Simulation summary

r²SCAN predicts that LaRuIrP2 (P4/nmm, no. 129) has an optical reflectivity R at 450 nm of 44 %, an optical reflectivity R at 550 nm of 42 %, an optical reflectivity R at 633 nm of 42 % and an optical reflectivity R at 650 nm of 43 %.